At the rVV10 level, C5P4 [No. 161] (under 1 GPa) shows a mean atomic volume of 19.3 Å^3/atom.

At the HSE06 hybrid DFT level, AcCuOTe [No. 129] shows a calculated Eg of 2.23 eV.

According to r2SCAN meta-GGA, CuGdGe2Mn [No. 119] has a lowest zone-center optical phonon frequency (negative if imaginary) of 91.34 1/cm.

According to PBEsol+DMFT, Ge2TaTiV2 [No. 99] has a largest screened d-shell local moment in the paramagnetic phase of 0.143 Bohr magnetons, a largest equal-time local magnetic moment of any d shell of 1.821 Bohr magnetons and a mass enhancement m*/m of 1.176.

At the PET-MAD-S 1.6 (machine-learned potential) level, Hf4S7Te [No. 6] (remark: doubtful: it includes the strain energy of another functional's geometry) shows an E_f of -1.73 eV atom⁻¹.

According to r2SCAN meta-GGA, MgPb3S5Sn [No. 160] has a harmonic average of the effective mass of holes over crystal directions of 0.191 m_0.

According to DFT (PBEsol), NiSiY2 [No. 38] has an E_f of -0.67 eV atom⁻¹.

At the rev-vdW-DF2 level, Cs2Nb2SSe4Te [No. 1] shows a mean atomic volume of 33.5 Å^3/atom.

At the DFT (PBEsol) level, CHf2S [No. 166] (lattice parameters set to Hf2CSe values) shows an electron-phonon resistivity at 300 K of 46.7 μΩ-cm.

According to SevenNet-0 (machine-learned potential), AlCuNb4 [No. 97] has a B0 of 169 GPa.

At the optB86b-vdW level, Rb2SSb2SeTe2 [No. 1] (remark: doubtful: it includes the strain energy of another functional's geometry) shows an E_f of -0.61 eV atom⁻¹.

At the r2SCAN meta-GGA level, AgNb5 [No. 65] (+3% [100] uniaxial strain, lateral dimensions fixed) shows a calculated Eg of 0.00 eV.